crystal & space group & functional & result \\
\hline
C4H16Cl4CuN6 & C2/c & r2SCAN+rVV10 shifted to the HSE06 gap & nb(589 nm) 1.64; principal refractive index at 589 nm (5° from a) 1.70; 589 nm index of refraction with vibration direction nearly normal to (001) 1.82 \\
BaNi2In & R-3m & DFT (r2SCAN) & per-atom electron population of the occupied In(5p) states 2.8; centre of gravity of the occupied In 5p states with respect to the Fermi energy -2.49 eV \\
YAg3Zn & No. 11 & DFT (r2SCAN) & avg. Bader charge (Y) 1.72 e; avg. Bader charge (Ag) -0.51 e; avg. Bader charge (Zn) -0.20 e \\
Ti4PdBi2 & I4/mcm & DFT (r2SCAN) & per-atom electron population of the occupied Bi(6p) states 3.8; centre of gravity of the occupied Bi 6p states with respect to the Fermi energy -3.12 eV \\
AgSeCl5 & No. 15 & r2SCAN + SOC & spin splitting of the valence band 0.00 meV; spin-splitting parameter α of the valence band 0.00 eV Å; spin-splitting energy ΔE (CB) 0.00 meV; conduction-band spin-splitting coefficient α 0.00 eV Å \\
Cs3Pm2BiSe6 & No. 12 & r2SCAN+rVV10 shifted to the HSE06 gap & n(589 nm, E ⊥ ab) 2.53; nb(589 nm) 2.73; refractive index na at 589 nm 2.73 \\
RhPt3Ge4 & No. 6 & DFT (r2SCAN) & intraband plasma frequency 3.88 eV; rms band velocity at the Fermi level 5.86 ×10⁵ m/s; ρ0 × λ 20.7 ×10⁻¹⁶ Ω m²; lowest plasma frequency ωp 3.51 eV; highest plasma frequency ωp in any direction 4.50 eV; ρλ product along the best axis 17.4 ×10⁻¹⁶ Ω m² \\
Mg2Rh5PdB2 & No. 127 & DFT (r2SCAN) & modulus of the palladium nuclear quadrupole coupling e²Qq/h 59.6 MHz; highest NQR transition frequency for Pd 17.9 MHz; electric field gradient (EFG) Vzz at boron nuclei 0.52 ×10²¹ V/m²; B-site field-gradient asymmetry parameter 0.42; modulus of the boron nuclear quadrupole coupling e²Qq/h 0.509 MHz; highest NQR transition frequency for B 0.262 MHz \\